crystal  symmetry  system  functional  remark  smallest interatomic separation [Å]
LuGaO3  C2/m, monoclinic  -  DFT (PBEsol)  -  1.827
Pt3Au  C2/c, monoclinic  -  DFT (PBEsol)  -  2.755
θ-Al2O3  C2/m, monoclinic  -  DFT (PBE)  -  1.774
rock-salt LiH  -  (110) slab, 18.3 Å film  DFT (PBEsol)  doubtful  1.897
ordered MgSe0.25Te0.75  Cm, monoclinic  -  DFT (PBE)  -  2.628